optB88-vdW on rev-vdW-DF2 geometries predicts that an ordered monolayer of the thiol C4H10S (R-SH → RS* + ½ H2, R = butyl) on pristine (110) facet of Nb (coverage 3.72 molecules nm⁻², 2 per surface cell) (remark: this kind of calculation missed its lab check; such changes were mostly too negative; noisy by about 0.05 eV) has a work function difference (coated minus uncoated) of -1.88 eV.
rev-vdW-DF2 predicts that an ordered monolayer of the carboxylic acid C11H5F17O2 (R-COOH → RCOO* + H*, R = 1H,1H,2H,2H-perfluorodecyl, H* on a surface anion) on bare α-Al2O3(1-102) slab (coverage 3.08 molecules nm⁻², 3 per surface cell) (remark: this kind of calculation missed its lab check; such changes were mostly too negative) has a work function shift ΔΦ on coating (vacuum-level step, excluding band bending) of -0.07 eV.
rev-vdW-DF2 predicts that an ordered monolayer of the thiol C8H18S (R-SH → RS* + H*, R = octyl, H* on a surface anion) on clean MgO(100) surface (coverage 3.25 molecules nm⁻², 2 per surface cell) (remark: this kind of calculation missed its lab check; such changes were mostly too negative; protons moved, so the layer isn't quite the equation's product) has a work function shift ΔΦ on coating (vacuum-level step, excluding band bending) of 0.86 eV.
optB88-vdW on rev-vdW-DF2 geometries gives an ordered monolayer of the thiol C18H38S (R-SH → RS* + ½ H2, R = octadecyl) on bare tetragonal W2N(001), of the β-Mo2N type (5.46 molecules per nm², 1 per cell) (remark: this kind of calculation missed its lab check; such changes were mostly too negative; noisy by about 0.05 eV) a work function difference (coated minus uncoated) of -0.86 eV.
rev-vdW-DF2 gives an ordered monolayer of the sulfonic acid C8H18O3S (R-SO3H → RSO3* + H*, R = octyl, H* on a surface anion) on bare β-Ga2O3(010) (coverage 2.91 molecules nm⁻², 2 per surface cell) (remark: this kind of calculation missed its lab check; such changes were mostly too negative) a work function shift ΔΦ on coating (vacuum-level step, excluding band bending) of -0.48 eV.
optB88-vdW on rev-vdW-DF2 geometries predicts that an ordered monolayer of the carboxylic acid C5H10O2 (R-COOH → RCOO* + ½ H2, R = butyl) on pristine (111) facet of Pt (coverage 3.75 molecules nm⁻², 1 per surface cell) (remark: this kind of calculation missed its lab check; such changes were mostly too negative; noisy by about 0.05 eV) has a work function difference (coated minus uncoated) of -1.56 eV.
BEEF-vdW on rev-vdW-DF2 geometries gives an ordered monolayer of the alcohol C12H26O (R-OH → RO* + ½ H2, R = dodecyl) on pristine (111) facet of Au (coverage 4.58 molecules nm⁻², 1 per surface cell) (remark: this kind of calculation missed its lab check; such changes were mostly too negative; without the herringbone reconstruction) a work function difference (coated minus uncoated) of -0.70 eV.
rev-vdW-DF2 predicts that an ordered monolayer of the phosphonic acid C2H7O3P (R-PO(OH)2 → RPO3H* + H*, R = ethyl, H* on a surface anion) on clean GaN(10-10) surface (coverage 2.43 molecules nm⁻², 2 per surface cell) (remark: this kind of calculation missed its lab check; such changes were mostly too negative; protons moved, so the layer isn't quite the equation's product) has a work function shift ΔΦ on coating (vacuum-level step, excluding band bending) of 0.45 eV.
r2SCAN+rVV10 on rev-vdW-DF2 geometries predicts that an ordered monolayer of the alkyne C12H5F17 (R-C≡CH → RCC* + ½ H2, R = 1H,1H,2H,2H-perfluorodecyl) on pristine (0001) facet of Ru (coverage 2.27 molecules nm⁻², 1 per surface cell) (remark: this kind of calculation missed its lab check; such changes were mostly too negative) has a work function difference (coated minus uncoated) of 0.22 eV.
optB88-vdW on rev-vdW-DF2 geometries predicts that an ordered monolayer of the thiol C8H18S (R-SH → RS* + ½ H2, R = octyl) on bare ZrN(100) (3.18 molecules per nm², 1 per cell) (remark: this kind of calculation missed its lab check; such changes were mostly too negative; noisy by about 0.05 eV) has a work function difference (coated minus uncoated) of 0.90 eV.
r2SCAN+rVV10 on rev-vdW-DF2 geometries predicts that an ordered monolayer of the thiol C8H18S (R-SH → RS* + ½ H2, R = octyl) on bare β-Mo2N(001) (coverage 5.54 molecules nm⁻², 1 per surface cell) (remark: this kind of calculation missed its lab check; r2SCAN+rVV10's magnetism here may be an artefact; such changes were mostly too negative) has a work function difference (coated minus uncoated) of -1.27 eV.
rev-vdW-DF2 gives an ordered monolayer of the amine C8H19N (R-NH2 → RNH2*, R = octyl) on clean NiAl(110) surface (coverage 4.33 molecules nm⁻², 1 per surface cell) (remark: this kind of calculation missed its lab check; such changes were mostly too negative) a work function difference (coated minus uncoated) of -2.92 eV.
r2SCAN+rVV10 on rev-vdW-DF2 geometries gives an ordered monolayer of the alcohol C12H26O (R-OH → RO* + H*, R = dodecyl, H* on a surface anion) on bare tetragonal SrTiO3(001), TiO2-ended (coverage 4.95 molecules nm⁻², 3 per surface cell) (remark: this kind of calculation missed its lab check; such changes were mostly too negative; protons moved, so the layer isn't quite the equation's product) a work function shift ΔΦ on coating (vacuum-level step, excluding band bending) of -1.07 eV.
rev-vdW-DF2 gives an ordered monolayer of the thiol C8H18S (R-SH → RS* + ½ H2, R = octyl) on pristine (0001) facet of Re (coverage 3.81 molecules nm⁻², 1 per surface cell) (remark: this kind of calculation missed its lab check; such changes were mostly too negative) a work function difference (coated minus uncoated) of -1.66 eV.
BEEF-vdW on rev-vdW-DF2 geometries gives an ordered monolayer of the sulfonic acid C12H26O3S (R-SO3H → RSO3* + H*, R = dodecyl, H* on a surface anion) on clean RuO2(110) surface (coverage 5.1 molecules nm⁻², 2 per surface cell) (remark: this kind of calculation missed its lab check; r2SCAN+rVV10's magnetism here may be an artefact; such changes were mostly too negative; not every molecule is bonded to the surface; protons moved, so the layer isn't quite the equation's product; without spin, though the layer may be magnetic) a work function difference (coated minus uncoated) of -0.90 eV.
rev-vdW-DF2 gives an ordered monolayer of the phosphonic acid C12H11O3P (R-PO(OH)2 → RPO3H* + ½ H2, R = biphenyl-4-yl) on pristine (111) facet of Ni (coverage 3.85 molecules nm⁻², 2 per surface cell) (remark: this kind of calculation missed its lab check; such changes were mostly too negative) a work function difference (coated minus uncoated) of -2.00 eV.